Computed values

ScNbIr2Bi2 (space group Pmn21) was studied in r²SCAN, where its volume equals 21.6 Å³ per atom.